DFT results

LiOsO3 (R-3c) (+1.5% biaxial strain in the (0001) plane) was studied in PBE, where its volume equals 10.2 Å³ per atom.
Within LDA, GeSi2O6 (C2) (+1.2% isotropic strain within the (010) plane) is found to have a volume of 11.9 Å³ per atom.